r2SCAN+rVV10 and r2SCAN predicts that ordered Ba0.8Ca0.2S in R-3m, #166 has a mean LO phonon frequency ω_LO of 34 meV.
r2SCAN + spin-orbit coupling gives holes in SrLaTa2O3N3 in P1 a peak thermoelectric power factor per relaxation time at 300 K of 14 ×10¹⁰ W/(m K² s), a peak thermoelectric power factor per relaxation time at 600 K of 28 ×10¹⁰ W/(m K² s) and a peak thermoelectric power factor per relaxation time at 900 K of 37 ×10¹⁰ W/(m K² s).
r2SCAN+rVV10 gives Y3In3HfSe8 in R-3m, #166 (T/K = 300) a lattice thermal conductivity along the a axis within a single 100 nm grain of 0.84 W/mK, a κ_L ∥ b (within one 100 nm grain) of 0.84 W/mK and a κ_L ∥ c (within one 100 nm grain) of 0.41 W/mK.
r2SCAN meta-GGA predicts that CaPdIn2 in Cmcm, #63 has a phonon energy at which the cumulative resistivity at 77 K reaches 50% of its total of 10 meV.
r2SCAN + spin-orbit coupling gives electrons in Sr2NI in R-3m a peak thermoelectric power factor per relaxation time at 300 K of 11 ×10¹⁰ W/(m K² s), a peak thermoelectric power factor per relaxation time at 600 K of 33 ×10¹⁰ W/(m K² s) and a peak thermoelectric power factor per relaxation time at 900 K of 58 ×10¹⁰ W/(m K² s).
r2SCAN and HSE06 predicts that Ba2CuWO6 in I4/mmm, #139 has an ε_∞ of 4.56, an ionic contribution to the dielectric constant of 18.3, a refractive index n of 2.13, an optical anisotropy Δn of 0.118, a below-gap reflectance of 0.131 and an electronic polarizability of 17.5 Å³ per formula unit.
r2SCAN+U and HSE06 predicts that ZnAlVO4 in Imma, #74 has an ε_∞ of 3.80, an ionic contribution to the dielectric constant of 6.08, a refractive index n of 1.95, an optical anisotropy Δn of 0.124, a below-gap reflectance of 0.104 and an electronic polarizability of 8.11 Å³ per formula unit.
r2SCAN meta-GGA gives tetragonal LiYbF4 a distance to the convex hull of 0.0 meV/atom, an E_coh of 5.02 eV per atom, a density ρ of 6.15 g/cm^3 and a formation energy E_f calculated with spin–orbit coupling (SOC) of -3.856 eV per atom. In experiments on it, the density is 6.09 g/cm³ (single crystal).
HSE06 + spin-orbit coupling gives In2AlAsSe3 in Cm an intrinsic S at 900 K of -520 μV/K.
r2SCAN+rVV10 gives TlFeSe2 in C2/m a vib. free energy (50 K) of 21 meV/atom, a vib. free energy (100 K) of 12 meV/atom, a vib. free energy (200 K) of -19 meV/atom, a vib. free energy (298 K) of -61 meV/atom, a vib. free energy (600 K) of -235 meV/atom and a vib. free energy (1000 K) of -525 meV/atom.
r2SCAN + spin-orbit coupling gives electrons as charge carriers in spinel ZnGa2O4 an absolute Seebeck coefficient S(T = 900 K) at doping level N = 1e+18 cm⁻³ of -468 μV/K, an absolute Seebeck coefficient S(T = 900 K) at doping level N = 1e+19 cm⁻³ of -273 μV/K and an absolute Seebeck coefficient S(T = 900 K) at doping level N = 1e+20 cm⁻³ of -108 μV/K.
r2SCAN meta-GGA predicts that Hf2ZrN4 in Cmcm has a hafnium phonon band centre of 154 cm⁻¹, a zirconium phonon band centre of 193 cm⁻¹ and a nitrogen phonon band centre of 508 cm⁻¹.